First-principles data

Crystal	Symmetry	Theory	Lattice constant a [angstrom]	b lattice parameter [angstrom]	c [angstrom]	Mass density [g/cm^3]	Mean NN distance [angstrom]
Sc$_2$SbSe	Pmmn	r2SCAN	4.017	6.658	6.996	5.159	2.818